crystal & system & functional & remark & shortest edge length of the pseudo-cubic unit cell [Å] & intermediate-length cell edge in the pseudocubic setting [Å] & largest pseudocubic lattice parameter [Å] \\
\hline
P21/c monoclinic phase of Hf0.5Zr0.5O2 with Ti dopants occupying 12.5% of cation sites & fully relaxed Hf14Zr14Ti4O64 supercell, one special quasi-random structure & r²SCAN+rVV10 & not checked against measurements & 5.069 & 5.170 & 5.252 \\